First-principles data

CsI4 in P21/c, (001) surface, 15.3 Å film; HSE06 hybrid DFT; calculated lowest direct band-gap energy E_dir 2.722 eV
Ga₂HgPo₄ in I4̄2m, (101)-oriented surface, thickness t = 5.5 Å; r2SCAN meta-GGA; EA 3.8 eV
Sn₃NiAg₂La₃ in P6̄2m; DFT (PBEsol); average volume per atom 24 Å3/atom
Pt2AgGe in C2/m; r2SCAN meta-GGA; lattice constant a 8.355 angstrom; unit-cell edge length b 8.044 angstrom; lattice parameter c 5.619 angstrom; density ρ 14.74 g/cm^3; mean nearest-neighbour (NN) spacing 2.514 angstrom; average bond length from Ag to its 13 closest atoms 2.907 angstrom
PbCsBr₃ in R3̄c, Pb-site Bi, 1 in every 6 substituted; HSE06 hybrid DFT (remark: doubtful: it includes the strain energy of another functional's geometry); ΔE_sub 2.2 eV
Pt₇Rh₂ in P3̄1m, neutral vacancy on the Rh sublattice, rhodium-rich, 27 atoms/cell; DFT (PBEsol); formation energy 1.2 eV
Mo₂Zr₂C₃ in R3m; r2SCAN+SOC; density of states N(E) averaged over approximately EF ± 0.2 eV 0.574 states/eV per atom
CoFeMn₂ in I4̄m2, (100)-oriented surface, thickness t = 5.2 Å; DFT (PBEsol) (remark: doubtful); calculated VBM–CBM gap 0.0 eV
Ga₃CuGe in P3₁21; DFT (PBEsol); average volume per atom 17 Å3/atom
Cu3Au-type Ir₃Ta, Ta-site Mn, 1 in every 8 substituted; DFT (PBEsol) (remark: doubtful); ΔE_sub 2.5 eV
NiAlP, (110) film, about 12 Å thick (on the ordered crystal's own axes), with Tl for the outermost Al; r2SCAN meta-GGA; density of states N(E) averaged over approximately EF ± 0.2 eV 0.389 states/eV per atom
HgCd₅S₃Se₃ in P3m1, neutral native Cd interstitial, relative to the pure elements, supercell of 36 atoms; DFT-LDA (remark: doubtful: it includes the strain energy of another functional's geometry); formation energy 0.9 eV